| crystal | system | functional | remark | result |
|---|---|---|---|---|
| bilayer of GaSe-type GaInS2 (S-In-Ga-S from the bottom) on HfSe2 in AbC CaaC stacking | sites lettered from the bottom, anions in capitals, strained to a common lattice | rev-vdW-DF2 | not checked against measurements | electrostatic potential step (vacuum above minus below) 368.3 mV |
| Sc- and Cl-doped o-ZrO2 (Pca2₁), Sc on 6.25% of cation sites and Cl on 3.12% of anion sites | stress-free, one quasi-random Zr30Sc2O62Cl2 cell, uniform polarization reversal with the polar and spacer layers swapping roles | HSE06 on r²SCAN+rVV10 geometries | not checked against measurements | switching barrier 47.0 meV per formula unit |
| (10-14) facet of FeCl2 | reaction Fe(CH3CN)2* + 2 Cl* → Fe vacancy + FeCl2(CH3CN)2(g) at a top Fe atom (originally bonded to 5 Cl), 1.50 nm² cell | HSE06-D3(BJ)//r²SCAN+rVV10 | not checked against measurements; includes a rearrangement of the surface; the vacancy's form may be peculiar to r2SCAN+rVV10 | desorption energy of the etch product 2.98 eV |
| Ru_i in amorphous Sc2O3 | charge +2, Fermi level at mid-gap, mean over cells' lowest sites | DD-PBE0 on r²SCAN geometries | not checked against measurements; a learned potential made the glass; the glass settled further in some cells | solution energy (against a free Ru atom) -3.29 eV |